We ran r²SCAN on Ru4PtGa5 [P4/mmm, no. 123] and found that its D_calc is 11.49 g cm⁻³, its mean nearest-neighbor separation is 2.583 Å, its unit-cell parameter a is 3.027 Å, its length of lattice vector c is 14.95 Å and its mean distance d_avg of the 14 nearest atoms from the Pt site is 2.829 Å.
When Rb2CoF4 [I4/mmm, no. 139] (↑↓↑↓ spin stacking of (001) planes) is calculated with GGA-PBEsol, the D_calc is 4.434 g cm⁻³ and the mean nearest-neighbor separation is 2.258 Å.
We ran r²SCAN on InGaNAs [Pm, no. 6] and found that its D_calc is 6.011 g cm⁻³, its mean nearest-neighbor separation is 2.186 Å, its unit-cell parameter a is 6.567 Å, its unit-cell parameter b is 3.683 Å, its length of lattice vector c is 9.371 Å and its ∠(a, c) of the conventional cell is 90.27 °.
When MnCN2 [P6_3/mmc, no. 194] is calculated with r²SCAN (remark: not the ground state), the D_calc is 3.410 g cm⁻³, the mean nearest-neighbor separation is 1.484 Å, the unit-cell parameter a is 3.345 Å, the length of lattice vector c is 9.543 Å and the mean distance d_avg of the 6 nearest atoms from the Mn site is 2.252 Å.
We ran r²SCAN on Hg5Al2 [I4/mmm] (at 2.5 GPa) and found that its D_calc is 11.93 g cm⁻³, its mean nearest-neighbor separation is 2.985 Å and its mean distance d_avg of the 14 nearest atoms from the Hg site is 3.285 Å.
We ran r²SCAN on ordered LiGa1.5Al0.5In [Immm, no. 71] and found that its D_calc is 5.329 g cm⁻³, its mean nearest-neighbor separation is 2.926 Å and its mean distance d_avg of the 12 nearest atoms from the Li site is 2.971 Å.
When PbSe [I-43m, no. 217] is calculated with r²SCAN, the D_calc is 4.070 g cm⁻³, the mean nearest-neighbor separation is 2.864 Å, the unit-cell parameter a is 9.775 Å and the mean distance d_avg of the 4 nearest atoms from the Pb site is 3.025 Å. As measured, PbSe (clausthalite, cubic, Fm-3m) has a density of 8.1 g/cm³ (single crystal).
When BaPd2Sb2 [C2/m, no. 12] (under an applied pressure of 3 GPa) is calculated with r²SCAN, the D_calc is 8.252 g cm⁻³, the mean nearest-neighbor separation is 2.862 Å and the mean distance between the Sb site and its first-shell neighbors is 2.743 Å.
We ran r²SCAN on K4BeAsP [R3m, no. 160] and found that its D_calc is 1.934 g cm⁻³, its mean nearest-neighbor separation is 2.767 Å, its unit-cell parameter a is 5.625 Å, its length of lattice vector c is 25.51 Å and its mean distance d_avg of the 2 nearest atoms from the Be site is 2.026 Å.
When CoZrO3 [R-3, no. 148] is calculated with HSE, the D_calc is 5.658 g cm⁻³, the mean nearest-neighbor separation is 2.039 Å, the unit-cell parameter a is 5.355 Å, the length of lattice vector c is 14.05 Å and the mean distance d_avg of the 6 nearest atoms from the Co site is 2.155 Å.
When TaIr [P4/nmm, no. 129] is calculated with r²SCAN, the D_calc is 18.76 g cm⁻³, the mean nearest-neighbor separation is 2.643 Å, the unit-cell parameter a is 3.350 Å, the length of lattice vector c is 5.885 Å and the mean distance d_avg of the 14 nearest atoms from the Ir site is 2.971 Å.
When MoNiCuAl [P4mm, no. 99] is calculated with GGA-PBEsol, the D_calc is 8.071 g cm⁻³, the mean nearest-neighbor separation is 2.513 Å, the unit-cell parameter a is 2.711 Å and the mean distance d_avg of the 14 nearest atoms from the Mo site is 2.784 Å.
We ran GGA-PBEsol on AuInGa4Se8 [P-42m, no. 111] and found that its D_calc is 5.866 g cm⁻³, its mean nearest-neighbor separation is 2.461 Å, its unit-cell parameter a is 5.486 Å, its length of lattice vector c is 11.50 Å and its mean distance d_avg of the 4 nearest atoms from the Au site is 2.577 Å.
We ran r²SCAN on Sc4Bi3S [Cmmm] and found that its D_calc is 7.034 g cm⁻³, its mean nearest-neighbor separation is 2.848 Å, its unit-cell parameter a is 8.278 Å, its unit-cell parameter b is 11.65 Å, its length of lattice vector c is 4.106 Å and its mean distance d_avg of the 6 nearest atoms from the Bi site is 2.958 Å.
When DyCuPb [P4222] is calculated with GGA-PBEsol, the D_calc is 9.754 g cm⁻³, the mean nearest-neighbor separation is 2.876 Å, the unit-cell parameter a is 6.665 Å and the length of lattice vector c is 6.643 Å.
When ordered Ag2Ga2.5Al0.5 [P4/mmm, no. 123] is calculated with r²SCAN, the D_calc is 7.909 g cm⁻³, the mean nearest-neighbor separation is 2.855 Å, the unit-cell parameter a is 2.855 Å, the length of lattice vector c is 20.79 Å and the mean distance d_avg of the 12 nearest atoms from the Ga site is 2.884 Å.